Calculated properties

Crystal  Case  Functional  Remark  Transition level above valence band of orthorhombic Hf0.5Zr0.5O2 (+1/0) [eV]
V_O + H near the interface of o-Hf<sub>0.5</sub>Zr<sub>0.5</sub>O<sub>2</sub>(100) on amorphous SiO<sub>2</sub>  1.9 Å into the amorphous SiO2 from interface 1  HSE  one site in one model; one charge is only metastable; the passivant doesn't stay bonded at the defect; this method missed its lab check  5.76